DFT results

amorphous In-Zn-O with In:Zn = 1:2, O atom (bonded to 3 In and 1 Zn; 3.71 Å from the defect) at interstitial H (charge +1; as a hydroxyl; nearest metals Zn at 2.4 Å, Zn at 2.4 Å, Zn at 2.5 Å, Zn at 2.6 Å and In at 2.8 Å) | HSE06 on r2SCAN geometries (remark: such values missed their lab check; a learned potential made the glass) | ¹⁷O quadrupolar coupling constant C_Q -2.29 MHz
a-InGaZnO (In:Ga:Zn = 3:1:2), O atom (bonded to 2 In, 1 Ga and 1 Zn; 3.71 Å from the defect) at an O vacancy with one H 2.3 Å away (charge -1; as H on metal; the missing O was bonded to 3 In and 1 Ga; the metals nearest to the vacant site are Ga at 1.8 Å, In at 2.1 Å, In at 2.3 Å, In at 2.7 Å and Zn at 3.0 Å) | HSE06 on r2SCAN geometries (remark: such values missed their lab check; a learned potential made the glass; the structure isn't a minimum in HSE06; it may ionize in a larger cell; metals trap two of the electrons, and in HSE06 such forms are almost never as stable as charge +1) | ¹⁷O quadrupolar coupling constant C_Q -3.19 MHz